Compound	Symmetry	Theory	Compression modulus [GPa]
triclinic Hg8Cd15SnSe8S16	No. 1	r²SCAN+rVV10	51